DFT results

## •N≡Ga2Al dangling bond with an added H, near the interface of Si3N4 on polar-face Al0.25Ga0.75N, N-face Al0.25Ga0.75N(000-1)/Si3N4, interface no. 2, 1.1 Å on the Al0.25Ga0.75N side
DFT-r2SCAN results
remark: one site in one model; this method missed its lab check
nitrogen-hydrogen bond length, charge state 0: 1.025 Å
N-H stretch harmonic vibrational frequency in the 0 charge state: 3379 cm⁻¹
anharmonic N-H stretch wavenumber, charge state 0: 3222 cm⁻¹
harmonic N-D stretch wavenumber at charge state 0: 2469 cm⁻¹
N-D stretch frequency including anharmonicity, defect charge 0: 2385 cm⁻¹